Computed values

r²SCAN predicts that orthorhombic intermetallic LaMgNiAl (Cmc2₁) has a number of electrons in occupied 3p states per Al atom of 2.6 and an occupied Al 3p band center relative to the Fermi level of -2.24 eV. HSE06 gives monoclinic sodium neodymium ruthenium oxide NaNd₂RuO₆ (P2₁/c) (remark: 4f levels left out) a calculated Eg (direct) of 2.87 eV.